Simulation summary

r²SCAN run on enargite-type Cu₃SbS₄, Hg_{Cu} (site 1 of 2), on 1 of 12 sublattice sites finished: a-axis lattice constant = 7.603 Å, cell parameter along the b axis = 6.583 Å, length of lattice vector c = 6.363 Å, average nearest-neighbor distance at the 4-coordinate dopant site = 2.571 Å, change in average atomic volume = 2.860 %
r2SCAN+D3(BJ) run on Au1 Nb1 S3 in P2₁/m, monoclinic finished: a-axis lattice constant = 7.464 Å, cell parameter along the b axis = 3.286 Å, length of lattice vector c = 9.053 Å